DFT results

Within DD-r²SCANH with spin-orbit coupling, rhombohedral BaHf(BO$_{3}$)$_{2}$ in R$\bar{3}$c is found to have a computed bandgap of 8.38 eV.
rhombohedral BaSr$_{2}$Au$_{2}$ in R$\bar{3}$ was studied in r2SCAN, where its computed bandgap equals 0.00 eV.
orthorhombic dilithium metasilicate (Li$_{2}$SiO$_{3}$) in Cmc2$_{1}$ was studied in GW (G0W0@r²SCAN), where its computed bandgap equals 8.98 eV.
Within r2SCAN, Sc3Ga3Al in Cmcm is found to have a computed bandgap of 0.00 eV.
Within HSE06, orthorhombic BeSiN2 in Pna21 is found to have a computed bandgap of 6.50 eV.
monoclinic SrCa$_{4}$O$_{5}$ in C2/m was studied in r²SCAN0, where its computed bandgap equals 6.26 eV.
Measurements on AgAlSnSe4 (tetragonal) find a band gap of 1.85 eV. Within HSE06, tetragonal AgAlSnSe$_{4}$ in I$\bar{4}$ is found to have a computed bandgap of 2.10 eV.
Within r2SCAN, cubic SrSc$_{2}$Se$_{4}$ in Fd$\bar{3}$m is found to have a computed bandgap of 2.00 eV.